Formula, Symmetry, Method, Remark, Energy of mixing from Cs2TlCl5 and Rb2TlCl5 in the I4mm structure [meV/atom]
Tl2Rb3CsCl10, #25, PET-MAD-S 1.6 (machine-learned potential), doubtful: the cell and its end members may not have kept one structure, 0.838